First-principles data

crystal  system  theory  remark  E_seg at the most stable segregation site, relative to an interstitial site in bulk Cu (negative if bound) [eV]
O solute at the CSL-matched Cu(111)‖W(110) interface  one solute atom per 1.11 nm², with W strained -0.3% and -2.3% to fit a 10:8 surface-cell match at 5.3° rotation  DFT-PBEsol  not checked against measurements; an idealized interface, with no sites tried inside the W  -1.56